First-principles data

compound  symmetry  functional  result
tetragonal BeGeN2  P-4m2, tetragonal  r2SCAN+rVV10, under hydrostatic pressure  bulk modulus under hydrostatic pressure 217 GPa
Cs12Cu5V6O24  P-1  r2SCAN+U, under hydrostatic pressure  bulk modulus under hydrostatic pressure 21 GPa
HfIr3H  Pm-3m  r2SCAN meta-GGA  bulk modulus under hydrostatic pressure 296 GPa; maximum zone-center phonon frequency without the nonanalytic correction 208 cm-1
tetragonal Ta6Cs8O19  I4/m, tetragonal  r2SCAN, under hydrostatic pressure  bulk modulus under hydrostatic pressure 25 GPa